HfSeO, two-dimensional crystal, both in-plane lattice constants changed by +2%; PBEsol; mean distance to the nearest neighbour 2.314 Å; height between the outermost atoms 2.477 Å; shortest distance from Hf to its first shell of neighbours 2.151 Å; longest distance from Hf to its first shell of neighbours 2.151 Å
Fe2RuPd2Ni3 (Pmm2, orthorhombic), (010) plane strained biaxially by +1.5%, remaining dimensions unchanged; PBE; mean distance to the nearest neighbour 2.572 Å; shortest distance from Ni to its first shell of neighbours 2.514 Å; longest distance from Ni to its first shell of neighbours 2.684 Å
ordered W0.5Mo0.5S2 (Pmma, orthorhombic), in the unit cell of WMoSe4; rev-vdW-DF2; mean distance to the nearest neighbour 2.443 Å; mean distance from the S site to its 3 nearest neighbours 2.447 Å
GaScO3 (R-3, rhombohedral), in the unit cell of GaAlO3; PBEsol; mean distance to the nearest neighbour 1.869 Å; mean distance from the Sc site to its 6 nearest neighbours 2.016 Å
4H-germanium, under +1.12% shear between [1-100] and [0001]; PBEsol; mean distance to the nearest neighbour 2.457 Å; shortest distance from Ge to its first shell of neighbours 2.455 Å; longest distance from Ge to its first shell of neighbours 2.479 Å
ordered Ti0.25Zr0.75O2 (P2/m, monoclinic), in the unit cell of TiRu3O8; PBEsol; mean distance to the nearest neighbour 1.961 Å; mean distance from the Zr site to its 6 nearest neighbours 2.022 Å
W3Re (P2/m, monoclinic), (001) plane strained biaxially by +2%, remaining dimensions unchanged; PBEsol; mean distance to the nearest neighbour 2.713 Å; shortest distance from W to its first shell of neighbours 2.708 Å; longest distance from W to its first shell of neighbours 2.774 Å
FeCoGeSi (P2_1, monoclinic), (001) plane strained biaxially by +1.5%, remaining dimensions unchanged; PBE; mean distance to the nearest neighbour 2.341 Å; shortest distance from Si to its first shell of neighbours 2.320 Å; longest distance from Si to its first shell of neighbours 2.900 Å
MnB2 (manganese diboride) (P6/mmm, hexagonal), under +2.25% shear between [11-20] and [0001]; PBE (remark: not the ground state); mean distance to the nearest neighbour 1.896 Å; shortest distance from B to its first shell of neighbours 1.723 Å; longest distance from B to its first shell of neighbours 1.723 Å
SrCaPbTiO6 (I-4), -2.25% biaxial strain in the (001) plane, other dimensions held; PBEsol; mean distance to the nearest neighbour 2.053 Å; shortest distance from Ti to its first shell of neighbours 1.919 Å; longest distance from Ti to its first shell of neighbours 1.948 Å
ordered W0.5Mo0.5O3 (Imma, orthorhombic), under +3.6% shear between [010] and [001]; r2SCAN; mean distance to the nearest neighbour 1.811 Å; shortest distance from Mo to its first shell of neighbours 1.719 Å; longest distance from Mo to its first shell of neighbours 1.898 Å
ordered Ta0.5Nb0.5N (Pmm2, orthorhombic), (010) plane strained biaxially by +2%, remaining dimensions unchanged; PBE; mean distance to the nearest neighbour 2.260 Å; shortest distance from Nb to its first shell of neighbours 2.268 Å; longest distance from Nb to its first shell of neighbours 2.303 Å
Co2PtNiSi4 (Pm, monoclinic), (001) plane strained biaxially by -1.5%, remaining dimensions unchanged; PBEsol; mean distance to the nearest neighbour 2.262 Å; shortest distance from Pt to its first shell of neighbours 2.358 Å; longest distance from Pt to its first shell of neighbours 2.788 Å
PbSnSeTe (P4/mmm), +3% uniaxial strain along [100], other dimensions held; PBE; mean distance to the nearest neighbour 3.157 Å; shortest distance from Pb to its first shell of neighbours 3.157 Å; longest distance from Pb to its first shell of neighbours 3.210 Å
ordered SnSe0.5Te0.5 (R-3m, rhombohedral), in the unit cell of Pb2SeTe; PBE; mean distance to the nearest neighbour 3.163 Å; mean distance from the Sn site to its 6 nearest neighbours 3.197 Å
TiNbO4 (I-4m2, tetragonal), ε = +1.6% along [110], all other strain components zero; r2SCAN; mean distance to the nearest neighbour 2.008 Å; shortest distance from Ti to its first shell of neighbours 2.016 Å; longest distance from Ti to its first shell of neighbours 2.035 Å